DFT (PBEsol) gives the (010) facet of double perovskite LuNbO$_6$Sr$_2$ (film thickness 11.6 Å) a γ$_{surf}$ of 1.19 J m-2. PET-OMAD-S (machine-learned potential) gives the (110) facet of Al$_5$Ir$_4$Pt (P4/mmm) (film thickness 8.3 Å) a γ$_{surf}$ of 1.76 J m-2.